Formula & Symmetry & Method & Result \\
\hline
SrAgIn$_2$ & #160 & PET-OMAD-S (machine-learned potential) & elastic tensor component C$_{44}$ 19.62 GPa; Hill-averaged Poisson ratio 0.277; longitudinal sound velocity v$_l$ (polycrystalline) 3.231 km/s; polycrystalline transverse sound velocity 1.795 km/s; Debye temperature from elastic constants 197.0 K \\
LiLaAg$_2$ & #166 & PET-OMAD-S (machine-learned potential) & elastic tensor component C$_{44}$ 17.20 GPa; Hill-averaged Poisson ratio 0.365; longitudinal sound velocity v$_l$ (polycrystalline) 3.245 km/s; polycrystalline transverse sound velocity 1.498 km/s; Debye temperature from elastic constants 176.7 K \\
B$_2$CTe & #122 & PET-OMAD-S (machine-learned potential) & elastic tensor component C$_{44}$ 164.1 GPa; Hill-averaged Poisson ratio 0.189; longitudinal sound velocity v$_l$ (polycrystalline) 7.837 km/s; polycrystalline transverse sound velocity 4.851 km/s; Debye temperature from elastic constants 708.2 K \\
Y$_2$PtAg & #225 & WC & elastic tensor component C$_{44}$ 36.02 GPa; Hill-averaged Poisson ratio 0.349; longitudinal sound velocity v$_l$ (polycrystalline) 3.946 km/s; polycrystalline transverse sound velocity 1.901 km/s; Debye temperature from elastic constants 228.4 K \\
ScPtPdZn & #119 & MACE-MPA-0 (machine-learned potential) & elastic tensor component C$_{44}$ 76.71 GPa; Hill-averaged Poisson ratio 0.339; longitudinal sound velocity v$_l$ (polycrystalline) 4.454 km/s; polycrystalline transverse sound velocity 2.198 km/s; Debye temperature from elastic constants 290.8 K \\
Mg$_2$Cd$_2$S$_3$Se & #160 & PET-OMat-S (machine-learned potential) & elastic tensor component C$_{44}$ 15.10 GPa; Hill-averaged Poisson ratio 0.346; longitudinal sound velocity v$_l$ (polycrystalline) 4.511 km/s; polycrystalline transverse sound velocity 2.188 km/s; Debye temperature from elastic constants 248.8 K \\
Ta$_2$Mo & #164 & EAM (force field) & elastic tensor component C$_{44}$ 72.15 GPa; Hill-averaged Poisson ratio 0.330; longitudinal sound velocity v$_l$ (polycrystalline) 4.608 km/s; polycrystalline transverse sound velocity 2.320 km/s; Debye temperature from elastic constants 300.5 K \\
Ga2Al2P3N & P3m1 & GGA-PBEsol & elastic tensor component C$_{44}$ 40.87 GPa; Hill-averaged Poisson ratio 0.296; Vickers hardness H$_V$ from an empirical formula 6.733 GPa; longitudinal sound velocity v$_l$ (polycrystalline) 6.649 km/s; polycrystalline transverse sound velocity 3.581 km/s; Debye temperature from elastic constants 454.7 K \\
LaPtBiO$_6$ & #149 & MACE-MPA-0 (machine-learned potential) & elastic tensor component C$_{44}$ 40.56 GPa; Hill-averaged Poisson ratio 0.357; longitudinal sound velocity v$_l$ (polycrystalline) 4.574 km/s; polycrystalline transverse sound velocity 2.159 km/s; Debye temperature from elastic constants 293.3 K \\
LiNbOsGe & F-43m & N12 & elastic tensor component C$_{44}$ 134.2 GPa; Hill-averaged Poisson ratio 0.293; longitudinal sound velocity v$_l$ (polycrystalline) 5.535 km/s; polycrystalline transverse sound velocity 2.994 km/s; Debye temperature from elastic constants 413.6 K \\
ScAgTe2 & P-421m & PET-OMAD-S (machine-learned potential) & elastic tensor component C$_{44}$ 35.05 GPa; Hill-averaged Poisson ratio 0.282; longitudinal sound velocity v$_l$ (polycrystalline) 3.589 km/s; polycrystalline transverse sound velocity 1.979 km/s; Debye temperature from elastic constants 223.4 K \\
Nb$_2$Ti$_3$Mn & #166 & HSEsol & elastic tensor component C$_{44}$ 74.88 GPa; Hill-averaged Poisson ratio 0.295; longitudinal sound velocity v$_l$ (polycrystalline) 6.468 km/s; polycrystalline transverse sound velocity 3.485 km/s; Debye temperature from elastic constants 463.1 K \\